Simulation summary

Formula & Symmetry & Functional & Bulk modulus [GPa] \\
\hline
AlCr$_{7}$O$_{12}$ & P3 & r²SCAN+U & 231 \\